According to DFT-LDA, Sr3Au2Zn2As4 in P-3m1 has a density of states N(E) averaged over approximately EF ± 0.4 eV of 0.118 states/eV per atom.

According to BEEF-vdW, LiMnAsO in No. 51 has a density of states N(E) averaged over approximately EF ± 0.4 eV of 0.139 states/eV per atom and a highest spin magnetic moment among all atomic sites of 2.857 μ_B.

According to r²SCAN, ordered Hf₀.₂₅Zr₀.₂₅Ti₀.₅Si₂ in No. 6 (under biaxial strain of -0.8% in the (100) plane) has a density of states N(E) averaged over approximately EF ± 0.4 eV of 0.264 states/eV per atom, a strain energy Es of 1.748 meV/atom and an average of the two in-plane principal stresses (tension taken as positive) of -2.155 GPa.

According to DFT-LDA, LaCuN₃ in No. 166 (in the unit cell of LaCuO₃) has a density of states N(E) averaged over approximately EF ± 0.4 eV of 0.694 states/eV per atom.

According to r²SCAN, Ru₂VO₆ in No. 136 has a density of states N(E) averaged over approximately EF ± 0.4 eV of 0.578 states/eV per atom.

According to r²SCAN, CoAl₆ in No. 166 (ferromagnetic configuration) has a density of states N(E) averaged over approximately EF ± 0.4 eV of 0.412 states/eV per atom, a spin polarisation near the Fermi level of -15.94 % and a highest spin magnetic moment among all atomic sites of 0.917 μ_B.

According to TM, 4Hb-tantalum diselenide (+2.4% (101̄0) biaxial strain, out-of-plane dimension fixed) has a density of states N(E) averaged over approximately EF ± 0.4 eV of 0.562 states/eV per atom.

At the EV93 level, Pt₆Pd₅Si in No. 65 shows a density of states N(E) averaged over approximately EF ± 0.4 eV of 1.101 states/eV per atom.

At the GGA-PBEsol level, Mo₂Si₃ in No. 116 shows a density of states N(E) averaged over approximately EF ± 0.4 eV of 0.560 states/eV per atom.

At the rev-vdW-DF2 level, ordered NbReS₂.₅Te₁.₅ in No. 156 (under biaxial strain of -2% in the (0001) plane) shows a density of states N(E) averaged over approximately EF ± 0.4 eV of 0.665 states/eV per atom, a strain energy Es of 7.367 meV/atom and an average of the two in-plane principal stresses (tension taken as positive) of -3.299 GPa.

At the TM level, CuAl2O4 in Fd-3m shows a density of states N(E) averaged over approximately EF ± 0.4 eV of 0.443 states/eV per atom, a spin polarisation near the Fermi level of -86.90 % and a highest spin magnetic moment among all atomic sites of 0.657 μ_B.

At the GGA-PBEsol level, Ir₂AgPt₃Ni₂Al₈ in No. 38 shows a density of states N(E) averaged over approximately EF ± 0.4 eV of 0.338 states/eV per atom.

According to OFR2, W₃GaC₂ in No. 194 (at a pressure of 16 GPa) has a density of states N(E) averaged over approximately EF ± 0.4 eV of 0.589 states/eV per atom.

At the OFR2 level, TaMn2In in P4/mmm (no spin) shows a density of states N(E) averaged over approximately EF ± 0.4 eV of 1.507 states/eV per atom.

At the GGA-PBEsol level, FeCo₂Pt₅ in No. 65 shows a density of states N(E) averaged over approximately EF ± 0.4 eV of 1.148 states/eV per atom, a spin polarisation near the Fermi level of -39.86 % and a highest spin magnetic moment among all atomic sites of 3.003 μ_B.

According to GGA-PBEsol, ordered WFe₃Si₀.₅Ge₁.₅ in No. 107 (+2.4% (001) biaxial strain, out-of-plane dimension fixed) has a density of states N(E) averaged over approximately EF ± 0.4 eV of 0.725 states/eV per atom, a strain energy Es of 23.20 meV/atom and an average of the two in-plane principal stresses (tension taken as positive) of 12.58 GPa.

According to r²SCAN, CoCu₁₁ in No. 12 (under biaxial strain of +3% in the (010) plane) has a density of states N(E) averaged over approximately EF ± 0.4 eV of 0.338 states/eV per atom, a spin polarisation near the Fermi level of -14.03 %, a highest spin magnetic moment among all atomic sites of 1.915 μ_B and an average of the two in-plane principal stresses (tension taken as positive) of 7.718 GPa.

At the GGA-PBEsol level, Ta₄CrW₃N₄ in No. 107 (under biaxial strain of -1.5% in the (001) plane) shows a density of states N(E) averaged over approximately EF ± 0.4 eV of 0.283 states/eV per atom and an average of the two in-plane principal stresses (tension taken as positive) of -11.06 GPa.

At the HSE level, InSnCu₂ in No. 164 (P3̄m1-type order, 25% pairs of dissimilar atoms) shows a density of states N(E) averaged over approximately EF ± 0.4 eV of 0.302 states/eV per atom.

At the r²SCAN level, ordered Ta₀.₅Nb₀.₅Pd₃ in No. 11 shows a density of states N(E) averaged over approximately EF ± 0.4 eV of 0.527 states/eV per atom.

At the r²SCAN level, ordered SnZnSe₁.₇₅Te₀.₂₅ in No. 156 shows a density of states N(E) averaged over approximately EF ± 0.4 eV of 0.240 states/eV per atom.

At the r2SCAN+SOC level, ordered Be₂Hf₀.₂₅Ti₀.₇₅ in No. 69 (in the unit cell of Be₈HfZr₃) shows a density of states N(E) averaged over approximately EF ± 0.4 eV of 0.654 states/eV per atom.

According to SG4, Ni₂Pd₂Au₃In₂ in No. 1 (Cm-ordered) has a density of states N(E) averaged over approximately EF ± 0.4 eV of 0.588 states/eV per atom.

According to HSE, Co₂Ru₄Ni₆Cu₃ in No. 12 (-2.25% [010] uniaxial strain, lateral dimensions fixed) (remark: doubtful: the run may have ended in a false, metastable or unconverged electronic or spin state) has a density of states N(E) averaged over approximately EF ± 0.4 eV of 0.398 states/eV per atom, a spin polarisation near the Fermi level of -0.77 %, a highest spin magnetic moment among all atomic sites of 2.185 μ_B and a strain energy Es of 6.686 meV/atom.

According to BEEF-vdW, PtBr2 in Pa-3 has a density of states N(E) averaged over approximately EF ± 0.4 eV of 0.568 states/eV per atom.

According to r²SCAN, Ru₁₂Al₂Ga in No. 87 has a density of states N(E) averaged over approximately EF ± 0.4 eV of 1.133 states/eV per atom.

According to r2SCAN+rVV10, RbAgF3 in I4/mcm has a density of states N(E) averaged over approximately EF ± 0.4 eV of 0.268 states/eV per atom.

According to DFT-LDA, Co₂PtNi₃ in No. 166 has a density of states N(E) averaged over approximately EF ± 0.4 eV of 1.304 states/eV per atom, a spin polarisation near the Fermi level of -56.15 % and a highest spin magnetic moment among all atomic sites of 1.733 μ_B.

According to HSE, Mn₃Pt₅ in No. 10 has a density of states N(E) averaged over approximately EF ± 0.4 eV of 0.360 states/eV per atom and a highest spin magnetic moment among all atomic sites of 4.304 μ_B.

At the HISS+SOC level, Lu₂AsTe in No. 156 shows a density of states N(E) averaged over approximately EF ± 0.4 eV of 0.331 states/eV per atom.

At the SCAN+rVV10 level, TaVAl₆ in No. 65 shows a density of states N(E) averaged over approximately EF ± 0.4 eV of 0.202 states/eV per atom.

At the GGA-PBEsol level, CoCuO₄ in No. 109 (at a pressure of 4 GPa) shows a density of states N(E) averaged over approximately EF ± 0.4 eV of 0.682 states/eV per atom, a spin polarisation near the Fermi level of -19.41 % and a highest spin magnetic moment among all atomic sites of 0.889 μ_B.